Simulation summary

compound  symmetry  functional  shear modulus [GPa]  Young's modulus [GPa]
HgGaAlSiAs4  Pc  r²SCAN+rVV10  40  102
CsNaGa2Sb8  No. 31  r²SCAN+rVV10  16  40